First-principles data

Si(111), with one H on each top Si atom, etch step (*Si)SiHCl2 + H2O(g) → *SiH + SiHCl2(OH)(g) (H2O breaking the last Si-Si back bond), 1.15 nm² cell / r2SCAN+rVV10 (remark: its k-points omit Γ, so the gap may be too wide) / lowest unoccupied energy level of the slab relative to vacuum after the reaction step and removal of any gaseous product: -3.62 eV